Simulation summary

## B2NP (C2/m)
DFT (LDA) results
reciprocal of the direction-averaged inverse hole effective mass: 0.524 m0